- YSF in P2_13: DFT-r2SCAN average surface energy of the equilibrium crystal shape 0.78 J/m2, equilibrium morphology flatness 1, crystal elongation from the Wulff construction 1, Wadell sphericity of the Wulff polyhedron 0.93, E_form (5 nm NP) -3.207 eV atom⁻¹
- Nb16RbSi4Te16 in P4/m: r²SCAN+rVV10 average surface energy of the equilibrium crystal shape 0.19 J/m2, dominant facet family's share of the equilibrium crystal shape (ECS) area 68 %, equilibrium morphology flatness 1, crystal elongation from the Wulff construction 8.93, Wadell sphericity of the Wulff polyhedron 0.60, E_form (5 nm NP) -0.676 eV atom⁻¹
- Mg6Th4Na2CsP6N4F in I4/mmm: r²SCAN+rVV10 average surface energy of the equilibrium crystal shape 0.54 J/m2, dominant facet family's share of the equilibrium crystal shape (ECS) area 64 %, equilibrium morphology flatness 4.4, crystal elongation from the Wulff construction 1, Wadell sphericity of the Wulff polyhedron 0.66, E_form (5 nm NP) -1.303 eV atom⁻¹
- BaGe in Cmcm: r²SCAN+rVV10 average surface energy of the equilibrium crystal shape 0.53 J/m2, dominant facet family's share of the equilibrium crystal shape (ECS) area 49 %, equilibrium morphology flatness 1.34, crystal elongation from the Wulff construction 1.24, Wadell sphericity of the Wulff polyhedron 0.85, E_form (5 nm NP) -0.593 eV atom⁻¹
- corundum-type V2O3: DFT-r2SCAN average surface energy of the equilibrium crystal shape 1.48 J/m2, dominant facet family's share of the equilibrium crystal shape (ECS) area 40 %, equilibrium morphology flatness 1, crystal elongation from the Wulff construction 1.02, Wadell sphericity of the Wulff polyhedron 0.95, E_form (5 nm NP) -2.537 eV atom⁻¹
- Rb2Ba2Te3 in I213: r²SCAN+rVV10 average surface energy of the equilibrium crystal shape 0.47 J/m2, equilibrium morphology flatness 1, crystal elongation from the Wulff construction 1, Wadell sphericity of the Wulff polyhedron 0.98, E_form (5 nm NP) -1.536 eV atom⁻¹
- La in P4_132: r²SCAN+rVV10 average surface energy of the equilibrium crystal shape 0.85 J/m2, dominant facet family's share of the equilibrium crystal shape (ECS) area 56 %, equilibrium morphology flatness 1, crystal elongation from the Wulff construction 1, E_form (5 nm NP) 0.312 eV atom⁻¹
- SrF2 in Pnma: DFT-r2SCAN average surface energy of the equilibrium crystal shape 0.66 J/m2, dominant facet family's share of the equilibrium crystal shape (ECS) area 25 %, equilibrium morphology flatness 1.1, crystal elongation from the Wulff construction 1.01, Wadell sphericity of the Wulff polyhedron 0.94, E_form (5 nm NP) -4.136 eV atom⁻¹ [measured: SrF2 (fluorite, Fm-3m): surface energy 0.26 J/m² (controlled cleavage)]
- Ba2LaC10O3 in Pmmn: DFT-r2SCAN average surface energy of the equilibrium crystal shape 0.66 J/m2, dominant facet family's share of the equilibrium crystal shape (ECS) area 70 %, equilibrium morphology flatness 6.34, crystal elongation from the Wulff construction 1.14, Wadell sphericity of the Wulff polyhedron 0.55, E_form (5 nm NP) -0.998 eV atom⁻¹
- K2NaCrF6 in Fm-3m: r²SCAN+U average surface energy of the equilibrium crystal shape 0.55 J/m2, dominant facet family's share of the equilibrium crystal shape (ECS) area 46 %, equilibrium morphology flatness 1, crystal elongation from the Wulff construction 1, Wadell sphericity of the Wulff polyhedron 0.96, E_form (5 nm NP) -3.093 eV atom⁻¹
- BiMgRb in P4/nmm: r²SCAN+rVV10 average surface energy of the equilibrium crystal shape 0.33 J/m2, dominant facet family's share of the equilibrium crystal shape (ECS) area 50 %, equilibrium morphology flatness 2.53, crystal elongation from the Wulff construction 1, Wadell sphericity of the Wulff polyhedron 0.81, E_form (5 nm NP) -0.510 eV atom⁻¹
- SnSr4O6 in R-3c: r²SCAN+rVV10 average surface energy of the equilibrium crystal shape 1.18 J/m2, dominant facet family's share of the equilibrium crystal shape (ECS) area 44 %, equilibrium morphology flatness 1, crystal elongation from the Wulff construction 1.4, Wadell sphericity of the Wulff polyhedron 0.94, E_form (5 nm NP) -2.669 eV atom⁻¹
- Li3NaSi4O10 in C2/m: r²SCAN+rVV10 average surface energy of the equilibrium crystal shape 0.73 J/m2, dominant facet family's share of the equilibrium crystal shape (ECS) area 58 %, equilibrium morphology flatness 2.83, crystal elongation from the Wulff construction 1, E_form (5 nm NP) -2.720 eV atom⁻¹
- Cd2Hf5B8 in P-3m1: DFT-r2SCAN average surface energy of the equilibrium crystal shape 1.74 J/m2, dominant facet family's share of the equilibrium crystal shape (ECS) area 54 %, equilibrium morphology flatness 2.6, crystal elongation from the Wulff construction 1, Wadell sphericity of the Wulff polyhedron 0.80, E_form (5 nm NP) -0.665 eV atom⁻¹
- CuKSe in Pnma: r²SCAN+rVV10 average surface energy of the equilibrium crystal shape 0.40 J/m2, dominant facet family's share of the equilibrium crystal shape (ECS) area 31 %, equilibrium morphology flatness 1.03, crystal elongation from the Wulff construction 1.24, Wadell sphericity of the Wulff polyhedron 0.93, E_form (5 nm NP) -0.695 eV atom⁻¹
- Ir14Er6CaSrSi14 in P4mm: DFT-r2SCAN average surface energy of the equilibrium crystal shape 0.83 J/m2, dominant facet family's share of the equilibrium crystal shape (ECS) area 73 %, equilibrium morphology flatness 5.09, crystal elongation from the Wulff construction 1, Wadell sphericity of the Wulff polyhedron 0.60, E_form (5 nm NP) -0.946 eV atom⁻¹
- In2MgK2Cs2As4 in Pccm: r²SCAN+rVV10 average surface energy of the equilibrium crystal shape 0.22 J/m2, dominant facet family's share of the equilibrium crystal shape (ECS) area 48 %, equilibrium morphology flatness 1.17, crystal elongation from the Wulff construction 3.01, E_form (5 nm NP) -0.583 eV atom⁻¹
- VGaO4 in C2/m: DFT-r2SCAN average surface energy of the equilibrium crystal shape 0.52 J/m2, dominant facet family's share of the equilibrium crystal shape (ECS) area 46 %, equilibrium morphology flatness 1.77, crystal elongation from the Wulff construction 1.3, Wadell sphericity of the Wulff polyhedron 0.82, E_form (5 nm NP) -2.252 eV atom⁻¹
- Y15Ge32 in P321: DFT-r2SCAN average surface energy of the equilibrium crystal shape 0.59 J/m2, dominant facet family's share of the equilibrium crystal shape (ECS) area 55 %, equilibrium morphology flatness 2.48, crystal elongation from the Wulff construction 1, Wadell sphericity of the Wulff polyhedron 0.80, E_form (5 nm NP) -0.487 eV atom⁻¹
- Ta3Hf2Ba4CsO16 in P4/mmm: DFT-r2SCAN average surface energy of the equilibrium crystal shape 0.49 J/m2, dominant facet family's share of the equilibrium crystal shape (ECS) area 68 %, equilibrium morphology flatness 4.41, crystal elongation from the Wulff construction 1, E_form (5 nm NP) -3.241 eV atom⁻¹
- Hf6TeO14 in P-1: DFT-r2SCAN average surface energy of the equilibrium crystal shape 0.89 J/m2, dominant facet family's share of the equilibrium crystal shape (ECS) area 50 %, equilibrium morphology flatness 2.29, crystal elongation from the Wulff construction 1.11, Wadell sphericity of the Wulff polyhedron 0.79, E_form (5 nm NP) -3.272 eV atom⁻¹
- OsTl2O6 in P4_2/mnm: DFT-r2SCAN average surface energy of the equilibrium crystal shape 0.29 J/m2, dominant facet family's share of the equilibrium crystal shape (ECS) area 76 %, equilibrium morphology flatness 1.31, crystal elongation from the Wulff construction 1, Wadell sphericity of the Wulff polyhedron 0.87, E_form (5 nm NP) -0.845 eV atom⁻¹
- UCa4ON4 in I4/m, face: (0 0 1): DFT-r2SCAN average surface energy of the equilibrium crystal shape 0.97 J/m2, dominant facet family's share of the equilibrium crystal shape (ECS) area 47 %, equilibrium morphology flatness 1.26, crystal elongation from the Wulff construction 1, Wadell sphericity of the Wulff polyhedron 0.83, E_form (5 nm NP) -1.704 eV atom⁻¹
- CdUO4 in Cmmm: DFT-r2SCAN average surface energy of the equilibrium crystal shape 0.68 J/m2, dominant facet family's share of the equilibrium crystal shape (ECS) area 46 %, equilibrium morphology flatness 2.01, crystal elongation from the Wulff construction 1.01, Wadell sphericity of the Wulff polyhedron 0.84, E_form (5 nm NP) -2.571 eV atom⁻¹
- CsSe3S3 in P-1: r²SCAN+rVV10 average surface energy of the equilibrium crystal shape 0.18 J/m2, dominant facet family's share of the equilibrium crystal shape (ECS) area 20 %, equilibrium morphology flatness 1.26, crystal elongation from the Wulff construction 1.04, Wadell sphericity of the Wulff polyhedron 0.91, E_form (5 nm NP) -0.311 eV atom⁻¹
- Zr12Hf4C15 in Im-3m: DFT-r2SCAN average surface energy of the equilibrium crystal shape 1.77 J/m2, equilibrium morphology flatness 1, crystal elongation from the Wulff construction 1, E_form (5 nm NP) -0.791 eV atom⁻¹
- AgRh2Se4 in Fd-3m: r²SCAN+rVV10 (remark: with most of the surface rearranged) average surface energy of the equilibrium crystal shape 0.91 J/m2, equilibrium morphology flatness 1, crystal elongation from the Wulff construction 1, Wadell sphericity of the Wulff polyhedron 0.97, E_form (5 nm NP) -0.275 eV atom⁻¹
- Sc6NaN2 in P-3m1: DFT-r2SCAN average surface energy of the equilibrium crystal shape 0.64 J/m2, dominant facet family's share of the equilibrium crystal shape (ECS) area 64 %, crystal elongation from the Wulff construction 1
- RbCrTiO4 in P21/m: DFT-r2SCAN average surface energy of the equilibrium crystal shape 0.69 J/m2, dominant facet family's share of the equilibrium crystal shape (ECS) area 40 %, equilibrium morphology flatness 1.63, crystal elongation from the Wulff construction 1.11, Wadell sphericity of the Wulff polyhedron 0.85, E_form (5 nm NP) -2.647 eV atom⁻¹
- NbRbO3 in P2/c: DFT-r2SCAN (remark: with most of the surface rearranged) average surface energy of the equilibrium crystal shape 0.39 J/m2, dominant facet family's share of the equilibrium crystal shape (ECS) area 31 %, equilibrium morphology flatness 1.17, crystal elongation from the Wulff construction 1.74, Wadell sphericity of the Wulff polyhedron 0.86, E_form (5 nm NP) -2.667 eV atom⁻¹
- Ag in Cmmm: r²SCAN+rVV10 average surface energy of the equilibrium crystal shape 1.06 J/m2, dominant facet family's share of the equilibrium crystal shape (ECS) area 30 %, equilibrium morphology flatness 1.02, crystal elongation from the Wulff construction 1.16, Wadell sphericity of the Wulff polyhedron 0.94, E_form (5 nm NP) 0.244 eV atom⁻¹ [measured: Ag (Fm-3m): mean surface energy 1.14 J/m² (crystal-vapour)]
- Bi12Te17 in C2/m: r²SCAN+rVV10 average surface energy of the equilibrium crystal shape 0.22 J/m2, dominant facet family's share of the equilibrium crystal shape (ECS) area 36 %, equilibrium morphology flatness 2.07, crystal elongation from the Wulff construction 1.07, E_form (5 nm NP) -0.104 eV atom⁻¹